First-principles data

Formula  Symmetry  Case  Functional  Magnetization M [μB/atom]
SrMgCoGa2  P4/mmm, tetragonal  alternating spin-up and spin-down (110) planes  DFT (r2SCAN)  0.0
FeRhPdGa  F-43m, cubic  -  WC  0.9